ordered Ga0.75Al0.25N [No. 38] / DFT (PBE) / electron effective mass m* 0.21 m_0
MgSn3O4, 2D sheet / hybrid DFT (HSE06) (remark: doubtful) / electron affinity 1.79 eV